First-principles data

With harmonic transition-state theory on rev-vdW-DF2, we obtain for the reaction MoCpCl2* → MoCpCl* + Cl* on Mo(110) (remark: this method missed its lab check on barriers; an adsorbate's ring lies on the surface, and has nearly left its metal; the saddle has no imaginary mode on a rigid slab; the saddle is mainly another motion than the bond's breaking) a log10(k<sub>rev</sub>/s⁻¹) at 300 °C, per site at unit coverages of 3.5. Calculations on *CH<sub>3</sub>CH<sub>2</sub>OH → *CH<sub>3</sub>CH<sub>2</sub>O + *H on CH<sub>2</sub>CHCH<sub>2</sub>*-precovered Rh(111), 3.0 CH<sub>2</sub>CHCH<sub>2</sub>* nm⁻² (supercell area of 1.01 nm²) with harmonic transition-state theory on RPBE//rev-vdW-DF2 yield a log10(k<sub>rev</sub>/s⁻¹) at 300 °C, per site at unit coverages of 7.9. With harmonic transition-state theory on optB88-vdW//rev-vdW-DF2, we obtain for the reaction RuO(chd)* → RuO* + chd* on Ru(0001) (chd: 1,3-cyclohexadiene) (remark: the same calculation in rev-vdW-DF2 missed its lab check on barriers; the barrier may be too low, as DFT didn't follow the whole path) a log10(k<sub>rev</sub>/s⁻¹) at 300 °C, per site at unit coverages of 6.0.